Q: What does PBEsol ΔSCF on r²SCAN+rVV10 geometries give for a C atom (bonded to 3 H and Al; C-Al 1.94 Å) of intact adsorbed AlMe2Cl on α-cristobalite SiO2(101) with 4.9 single silanols per nm² (coverage 0.61 per nm²) (remark: its lab check passed, but had no case like this)?
A: The C 1s XPS peak position on a binding-energy scale zeroed at the adsorbate-free surface's vacuum level and calibrated with one measured line is 288.86 eV.